AuRb₄BrCl₂ (space group I4/mmm) | HSE06 | calculated band gap 4.22 eV